Calculated properties

According to LDA on r2SCAN+rVV10 geometries, a substrate-free HfO2 film 6 cation layers thick, cut parallel to the (-111) plane of the monoclinic P21/c crystal (bare, doped with 1 Ce for Hf per 44 Å² cell, dopants in the outermost cation layer) (remark: not checked against measurements) has a solution energy (taking up fluorite CeO2 and giving off monoclinic HfO2) of -0.218 eV per Ce and a Δ(E_vac,near − E_vac,far) on doping (faces near to and far from the dopants) of -0.49 eV.